Calculated properties

monoclinic CaGaF₅ in C2/c / DFT-r2SCAN / density 3.47 g/cm³ / energy above competing phases -2 meV/atom / cohesive energy 4.78 eV/atom
triclinic TlSeS₂ in P1 / r²SCAN+rVV10 / density 5.14 g/cm³ / energy above competing phases 71 meV/atom / cohesive energy 2.92 eV/atom
monoclinic Fe₂CoGa₄ in C2/m / DFT-r2SCAN / density 7.77 g/cm³ / energy above competing phases 130 meV/atom / cohesive energy 3.66 eV/atom / states at Fermi level 0.31 per eV per atom
K2Zn3Se4 in Ibam / r²SCAN+rVV10 / density 4.34 g/cm³ / energy above competing phases -5 meV/atom / cohesive energy 3.02 eV/atom
YScS2 in R-3m / DFT-r2SCAN / density 4.24 g/cm³ / energy above competing phases 21 meV/atom / cohesive energy 5.69 eV/atom / states at Fermi level 0.49 per eV per atom
cubic TaTc in Pm3̄m / DFT-r2SCAN / density 14.54 g/cm³ / energy above competing phases -182 meV/atom / cohesive energy 7.66 eV/atom / states at Fermi level 0.21 per eV per atom
hexagonal Co₂Ge in P6₃/mmc / DFT-r2SCAN / density 9.16 g/cm³ / energy above competing phases 138 meV/atom / cohesive energy 4.38 eV/atom / states at Fermi level 0.62 per eV per atom [experiment: density 8.91 g/cm³ (hexagonal, theoretical)]
monoclinic Mg₂Pd₈Sb in C2/m / DFT-r2SCAN / density 9.85 g/cm³ / energy above competing phases 25 meV/atom / cohesive energy 3.99 eV/atom / states at Fermi level 0.36 per eV per atom
monoclinic KPrPdO₃ in C2/m / DFT-r2SCAN / density 5.86 g/cm³ / energy above competing phases -15 meV/atom
NbRhSi in Pnma / r²SCAN+rVV10 / density 8.52 g/cm³ / energy above competing phases -152 meV/atom / cohesive energy 6.75 eV/atom / states at Fermi level 0.19 per eV per atom
monoclinic Ca₃In₂Cl₈ in C2/m / r²SCAN+rVV10 / density 2.57 g/cm³ / energy above competing phases 49 meV/atom / cohesive energy 3.93 eV/atom
triclinic Y₆Bi₁₇PdO₃₆ in P1 / DFT-r2SCAN / density 7.69 g/cm³ / energy above competing phases 98 meV/atom / cohesive energy 4.66 eV/atom
orthorhombic Ba₃Au₃Zn₂ in Cmcm / DFT-r2SCAN / density 8.23 g/cm³ / energy above competing phases 31 meV/atom / cohesive energy 3.02 eV/atom / states at Fermi level 0.65 per eV per atom
orthorhombic Sb₂Se₃ / r²SCAN+D4 / density 5.67 g/cm³ / energy above competing phases -52 meV/atom [experiment: density 5.81 g/cm³ (orthorhombic)]
GeO in P4/nmm / r²SCAN+rVV10 / density 5.40 g/cm³ / cohesive energy 4.59 eV/atom
Na6PdSn2 in R-3m / DFT-r2SCAN / density 3.23 g/cm³ / energy above competing phases 41 meV/atom / cohesive energy 2.13 eV/atom / states at Fermi level 0.41 per eV per atom